compound	symmetry	system	method	remark	result	measured
MgZn5O6	P3m1	+3% (10-10) biaxial strain	PET-OMAD-S (machine-learned potential)	-	mean atomic volume 12.1 Å3/atom	-
strontium titanium oxide	P4mm	(001) plane strained biaxially by +1.6%, remaining dimensions unchanged	DFT-r2SCAN	doubtful	directional harmonic mean hole mass ⟨1/m_h*⟩⁻¹ 1.195 mₑ	-
In2Al2AsPSb2	Pmm2	uniaxially strained by -1.5% along [100]	PET-MAD-S 1.6 (machine-learned potential)	-	mean atomic volume 27.8 Å3/atom	-
Sc2InAlO6	R3	-	DFT-r2SCAN	-	theoretical minimum vertical band gap 4.259 eV	-
ruthenium monosilicide	F-43m	-	DFT-PBE	-	ΔH_f 0.29 eV per atom	RuSi (phase not stated): formation enthalpy -67 kJ/mol, or -0.347 eV/atom (298 K)
ZnLa2TiO6	R-3	-	DFT-PBE	-	ΔH_f -2.98 eV per atom	-
ZrTaTi2Si4	Fmmm	-	DFT-PBEsol	-	mean atomic volume 15.3 Å3/atom	-
Cu2PF	R-3m	-	DFT-PBEsol	-	mean atomic volume 12.2 Å3/atom	-